{"formula": "AuInSe2", "sg": "P3m1", "xc": "PET-MAD-S 1.6 (machine-learned potential)", "B0 [GPa]": 44}
{"formula": "monoclinic Sc4AsN3", "sg": "Cm", "xc": "LDA", "B0 [GPa]": 74}
{"formula": "half-Heusler LuNiSb", "sg": "F-43m", "xc": "PBEsol", "B0 [GPa]": 109}
{"formula": "cubic PbTiO3", "sg": "Pm-3m", "xc": "PBE", "B0 [GPa]": 172, "experimental value": "PbTiO3 (P4mm): bulk modulus = 81.56 GPa"}